Simulation summary

Formula & Symmetry & Method & Result \\
\hline
ZrNbB$_{3}$ & #63 & DFT-r2SCAN & formation energy -0.95 eV/atom \\
Mg$_{3}$MoN$_{4}$ & #31 & DD-r²SCANH with spin-orbit coupling & offset of the lowest direct gap above the band gap computed with DD-r²SCANH 0.06 eV \\
MgCdSe2 & Pna21 & HSEsol, of the electrons alone, at long wavelengths & birefringence 0.021; n 2.252 \\
Sn$_{2}$Sb$_{2}$Se$_{5}$ & #62 & DFT-HSE06 & calculated minimum direct band gap 1.09 eV; ρ$_{calc}$ 5.64 g/cc; energy relative to competing phases 21 meV/atom \\
CaAl$_{2}$Ge$_{2}$O$_{8}$ & #2 & r²SCAN+rVV10 & bulk modulus K 83 GPa \\
SrNb$_{8}$O$_{14}$ & #55 & DFT-HSE06 & calculated VBM–CBM gap 0.92 eV \\
Ca2Zr7O16 & R-3 & DFT-r2SCAN & largest principal value of the r2SCAN BTE lattice thermal conductivity tensor at 300 K 4.72 W/mK \\
MnPtSb(100) surface & #216 & DFT-r2SCAN & E$_{surf}$ 1.24 J/m² \\
WNi9Ga2 & P4/mmm & DFT-r2SCAN & formation energy -0.22 eV/atom \\
Ag$_{3}$ZnIn & #198 & r²SCAN, for the best-conducting or the mean polarisation & lowest plasmon energy for the most conductive or the average polarisation 8.45 eV \\
Sc$_{2}$O$_{2}$Se & #164 & DFT-r2SCAN & total magnetic moment per atom 0.00 μB/atom \\
Hf$_{2}$ZnN & #63 & DFT-r2SCAN & ρ$_{calc}$ 12.11 g/cc; energy relative to competing phases 41 meV/atom; cohesive energy 5.84 eV/atom; density of states at the Fermi level 0.39 per eV per atom \\